DFT results

ZnHg₃S₃Te (space group Pm) by DFT-PBEsol -> formation energy -0.3 eV per atom
Cd₂PbS₃ (space group C2/c) by DFT-r2SCAN -> formation energy -0.7 eV per atom
In₅CuAg₄ (space group P3m1) by PET-OMat-S (machine-learned potential) -> formation energy 0.1 eV per atom
Pt₂YSb (space group P6₃/mmc) by DFT-HSE06 (remark: doubtful: it includes the strain energy of another functional's geometry) -> formation energy -1.1 eV per atom
CaO (space group Pm-3m) by RPA@r2SCAN -> formation energy -2.7 eV per atom; vs experiment: CaO (Fm-3m): formation enthalpy = -635.09 kJ/mol, or -3.2911 eV/atom
PbCaK₂Cl₆ (space group Fm-3m) by DFT (LDA) (remark: doubtful: it includes the strain energy of another functional's geometry) -> formation energy -1.9 eV per atom
In₄AlP₃Bi₂ (space group I-4m2) by DFT-r2SCAN -> formation energy -0.2 eV per atom
ZnSr₂GeN (space group P2₁/m) by DFT-HSE06 -> formation energy -0.5 eV per atom
ordered Ga₀.₅Al₀.₅N (space group P3m1), P3m1 order with 38% unlike pairs by LAK (remark: doubtful: it includes the strain energy of another functional's geometry) -> formation energy -1.1 eV per atom
RbCdInCl6 (space group P312) by optPBE-vdW -> formation energy -1.5 eV per atom
MoWGe4 (space group F222) by LAK (remark: doubtful: it includes the strain energy of another functional's geometry) -> formation energy 0.2 eV per atom
NaF5 (space group I41/amd) by DFT (LDA) (remark: doubtful: it includes the strain energy of another functional's geometry) -> formation energy -1.0 eV per atom
Pt₂Ta (space group Immm) by PET-OMat-S (machine-learned potential) -> formation energy -0.8 eV per atom
Zn₂Be₂MgS₅ (space group R3m) by DFT (LDA) (remark: doubtful: it includes the strain energy of another functional's geometry) -> formation energy -1.1 eV per atom
Ga2Au2Sn (space group P3m1) by PET-MAD-S 1.6 (machine-learned potential) -> formation energy 0.0 eV per atom
Bi₂Tl₂Ca (space group I4/mmm) by DFT-PBEsol -> formation energy -0.2 eV per atom
Zn₂CdNi₂Se₅ (space group I-4m2) by LAK (remark: doubtful: it includes the strain energy of another functional's geometry) -> formation energy -0.5 eV per atom
ZrIr2Pd (space group P4/mmm) by RPA@r2SCAN -> formation energy -0.7 eV per atom
Mo₂SnS₄Te₂ (space group P3m1) by DFT (LDA) (remark: doubtful: it includes the strain energy of another functional's geometry) -> formation energy -0.5 eV per atom
cesium hydrosulfide (space group P2₁/m) by DFT-r2SCAN -> formation energy -0.9 eV per atom; vs experiment: CsHS (Pm-3m): formation enthalpy = -263.2 kJ/mol
Nb2Co3Zn2 (space group R-3m), spins ferromagnetic by DFT-r2SCAN -> formation energy -0.1 eV per atom
Pb₃GeS₂Se₂ (space group Cmmm) by DFT (LDA) (remark: doubtful: it includes the strain energy of another functional's geometry) -> formation energy -0.4 eV per atom
Zn3Se2Te (space group I-4m2) by LAK -> formation energy -0.8 eV per atom
In2Ga3As3Sb2 (space group R3m) by WC (remark: doubtful: it includes the strain energy of another functional's geometry) -> formation energy -0.2 eV per atom